Simulation summary

[r²SCAN+rVV10] (112) AgMgGaSe3 surface (#8): surface energy = 0.51 J/m²
[r²SCANh] Li4Ni3V3Sb2O16 (Cm): band gap by r2SCANh = 0.89 eV, excess of the least direct gap over the band gap by r2SCANh = 0.65 eV